DFT results

We ran r2SCAN meta-GGA on ScRh2Ir (Cmmm) and found that its K0 is 229 GPa. When NaMnVSe3 (P2_1/m) is calculated with r2SCAN meta-GGA, the separation of the two highest valence bands in the VBM spin channel is 0.16 eV. When TaPdPt2 (Pmmn) is calculated with r2SCAN meta-GGA, the minimum Ta–Pt interatomic distance is 2.76 Å and the minimum Pd–Pt interatomic distance is 2.77 Å. We ran r2SCAN meta-GGA on V3PdC (C2/m) and found that its density of states at the Fermi energy is 0.76 per eV per atom. We ran r2SCAN meta-GGA on WFe4Zn (F-43m) and found that its lightness (L*) is 80, its redness (a*) is -1, its CIELAB yellow-blue coordinate b* is -2 and its chroma in the CIE L*a*b* colour space is 2. When Cs2Tl2SnBr6 (C2/m) is calculated with r2SCAN+rVV10, the EFG tensor eigenvalue Vzz for Cs is 4.79 ×10²¹ V/m², the Cs quadrupolar asymmetry parameter ηQ is 1, the modulus of the cesium nuclear quadrupole coupling e²Qq/h is 0.397 MHz, the highest Cs NQR frequency is 0.076 MHz, the EFG tensor eigenvalue Vzz for Tl is 5.97 ×10²¹ V/m² and the Tl quadrupolar asymmetry parameter ηQ is 0.02. We ran r2SCAN+rVV10 on Cs2Ag2ZrS4 (C222) and found that its centroid of the occupied S 3p PDOS (E_VBM = 0) is -2.13 eV. When KUVCl6 (P-31c) is calculated with HSE06 hybrid DFT, the calculated direct band gap is 3.26 eV. We ran r2SCAN meta-GGA on Ni4Rh2Zn (C2/m) and found that its minimum Ni–Rh interatomic distance is 2.52 Å and its minimum Ni–Zn interatomic distance is 2.57 Å. We ran r2SCAN meta-GGA on RhCu2Zn6 (C2/m) and found that its ⟨q_Bader⟩(Rh) is -0.66 e, its ⟨q_Bader⟩(Cu) is -0.10 e and its ⟨q_Bader⟩(Zn) is 0.14 e. When Fe2VTe4 (C2/m) is calculated with r2SCAN meta-GGA, the density of states at the Fermi energy is 0.46 per eV per atom. When Y2ScGaO (P4/mmm) is calculated with r2SCAN meta-GGA, the C11 is 181 GPa, the C12 is 30.4 GPa, the C13 is 63.3 GPa, the C33 is 190 GPa, the C44 is 58.8 GPa and the C66 is 38.9 GPa. We ran r2SCAN+rVV10 on Y3Ag3ZrTe8 (R-3m) and found that its minimum Zr–Te interatomic distance is 2.95 Å, its minimum Ag–Te interatomic distance is 3.01 Å and its minimum Y–Te interatomic distance is 3.07 Å. We ran r2SCAN meta-GGA on Nd3Tl (Pm-3m) and found that its n(Nd 5d) per atom summed over filled states is 2.2, its EF-referenced center of mass of the occupied Nd 5d partial DOS is -1.10 eV, its n(Tl 6s) per atom summed over filled states is 1.3, its EF-referenced center of mass of the occupied Tl 6s partial DOS is -6.56 eV, its n(Tl 6p) per atom summed over filled states is 2.4 and its EF-referenced center of mass of the occupied Tl 6p partial DOS is -1.36 eV. When Cs2Zn3SnAs4 (C222) is calculated with r2SCAN+rVV10, the EFG tensor eigenvalue Vzz for Cs is -3.67 ×10²¹ V/m², the Cs quadrupolar asymmetry parameter ηQ is 0.03, the modulus of the cesium nuclear quadrupole coupling e²Qq/h is 0.305 MHz, the highest Cs NQR frequency is 0.065 MHz, the EFG tensor eigenvalue Vzz for Sn is -2.30 ×10²¹ V/m² and the Sn quadrupolar asymmetry parameter ηQ is 0.00. We ran r2SCAN meta-GGA on Sr2AgAu3As4 (P-4m2) and found that its lightness (L*) is 69, its redness (a*) is 2, its CIELAB yellow-blue coordinate b* is 2 and its chroma in the CIE L*a*b* colour space is 3.